First-principles data

crystal  space group  functional  result  experimental value
InP  P63/mmc  DFT (r2SCAN)  density 5.739 g/cm³; mean distance to the nearest neighbour 2.764 Å; lattice constant a 3.853 Å; lattice constant c 6.562 Å; mean distance from the P site to its 6 nearest neighbours 2.764 Å  InP (zincblende, F-43m): density 4.78 g/cm³
W2P3  C2/m  DFT (r2SCAN)  volume 15.6 Å³/atom  -